DFT results

- LuB2 on a β-Ga2O3(001) substrate: r2SCAN with HSE06 band edges (remark: this method failed its lab check) Schottky barrier Φ_n -0.04 eV, Schottky barrier Φ_p 4.23 eV
- Bi(01-12) deposited on Rb3AuO(110): r2SCAN+rVV10 with HSE06 band edges (remark: this method failed a lab check: a barrier's change between two metals on one substrate) Schottky barrier Φ_n 0.56 eV, Schottky barrier Φ_p 0.42 eV
- GaN channel with an Al0.9Be0.1O1.24N0.14 dielectric: r2SCAN with hybrid band edges (remark: a learned potential made the glass; this method failed a lab check: barrier for electrons) conduction band offset (Al0.9Be0.1O1.24N0.14 relative to GaN) 2.206 eV
- Zr on a Ge(111) substrate: r2SCAN interfacial energy -2.19 J/m^2
- Fd-3m Si(110) on F-43m SiGe(110), fit 2: HSE06 (remark: this method missed its lab check) E_v(Si) - E_v(SiGe) -0.41 eV, E_c(Si) - E_c(SiGe) -0.30 eV [expt.: the interface of Si with Si0.5Ge0.5: valence band offset = 360 meV (Si0.5Ge0.5's edge is the higher, film, strained, on unstrained Si (y = 0), error 60 meV, in situ x-ray photoemission), conduction band offset = 185 meV, or 0.185 eV (Si0.5Ge0.5's edge is the higher, film, 298 K, strain-symmetrized superlattice, I-V transport)]
- Zr on an AlN(0001) substrate: r2SCAN interfacial energy 0.13 J/m^2
- Hf(0001) deposited on LiO(0001): r2SCAN+rVV10 with HSE06 band edges (remark: this method failed a lab check: a barrier's change between two metals on one substrate) Schottky barrier Φ_n 3.31 eV, Schottky barrier Φ_p 1.05 eV
- Ta2AlC on a ZnO(10-10) substrate: r2SCAN with HSE06 band edges (remark: this method failed its lab check) Schottky barrier Φ_n -0.29 eV, Schottky barrier Φ_p 2.79 eV
- V(110) on PbF2(111) (fluorite structure): r2SCAN+rVV10 with HSE06 band edges Schottky barrier Φ_n 2.19 eV
- SiO2(100) (I-42d)/MgSc2S4(100) heterojunction: r2SCAN+rVV10 with HSE06 band edges E_v(SiO2) - E_v(MgSc2S4) -3.03 eV, E_c(SiO2) - E_c(MgSc2S4) 2.19 eV
- R-3c InBO3(10-14) on Fd-3m C(100): r2SCAN+rVV10 work of separation (WoS) 1.88 J/m^2, closest atomic contact across the interface 1.40 Å, interfacial dipole -0.52 eV
- film of Ta2O5(100) on WC(11-20): r2SCAN+rVV10 (remark: an idealized interface; this method failed its lab check) relaxed-ion inverse interface capacitance -3.0 m²/F, additional equivalent oxide thickness (EOT) including ionic relaxation -1.0 Å
- W on InP(001): r2SCAN with HSE06 band edges (remark: this method failed a lab check: a barrier's change between two contacts on one III–V crystal; this method failed a lab check: a barrier's change between two nitrides or other such compounds on Si or Ge) Schottky barrier Φ_n 0.26 eV, Schottky barrier Φ_p 1.08 eV
- V2B3 on an O-terminated diamond(111) substrate: r2SCAN with HSE06 band edges (remark: this method failed its lab check) Schottky barrier Φ_n 3.77 eV, Schottky barrier Φ_p 1.53 eV
- P6222 NbGe2(10-10) on I-42d ZnCN2(110): r2SCAN+rVV10 closest atomic contact across the interface 2.09 Å, interfacial dipole -1.07 eV
- film of NbIr3(111) on NdBO3(011): r2SCAN+rVV10 closest atomic contact across the interface 2.18 Å, interfacial dipole 2.56 eV
- GaN channel with a Zr0.8Ba0.2O1.1N0.47 dielectric: r2SCAN (remark: a learned potential made the glass) density of the insulating layer 5.101 g/cm^3, optical permittivity of the dielectric 4.762
- AuCu3 on AlGaSb2(001): r2SCAN interfacial energy 0.65 J/m^2
- Sn on a ZnSe(001) substrate: r2SCAN interfacial energy 0.42 J/m^2
- film of NbRu(101) on BeSiN2(010): r2SCAN+rVV10 closest atomic contact across the interface 2.01 Å, interfacial dipole -0.11 eV
- film of WSi2(001) on tetragonal YSi2(001): r2SCAN+rVV10 work of separation (WoS) 2.58 J/m^2, closest atomic contact across the interface 2.28 Å, work function of WSi2 minus that of YSi2 0.12 eV
- Pb(001)/BaWO4(101) interface: r2SCAN+rVV10 with HSE06 band edges Schottky barrier Φ_n 3.00 eV
- Cmc21 Y3GaO6(110) on P42/mnm GeO2(100): r2SCAN+rVV10 with HSE06 band edges E_v(Y3GaO6) - E_v(GeO2) 0.35 eV, E_c(Y3GaO6) - E_c(GeO2) 2.04 eV
- Sc2O3(100)/Mg3NF3(100) heterojunction: r2SCAN+rVV10 with HSE06 band edges E_v(Sc2O3) - E_v(Mg3NF3) -1.48 eV, E_c(Sc2O3) - E_c(Mg3NF3) -1.27 eV